{"compound": "MoP", "space_group": "P-6m2", "system": "Bi migration by the vacancy mechanism, on Mo's site, paired with a vacancy of Mo, rich limits set by the pure elements or spontaneous vacancies, ignoring other compounds", "method": "DFT (r2SCAN)", "remark": "this method missed its lab check; a structure wasn't relaxed in its final electronic state; a saddle isn't fully relaxed; an upper bound; diffusion in real samples may be far faster", "Mo-rich activation energy for diffusion via equilibrium vacancies [eV]": 5.73, "P-rich activation energy for diffusion via equilibrium vacancies [eV]": 4.32}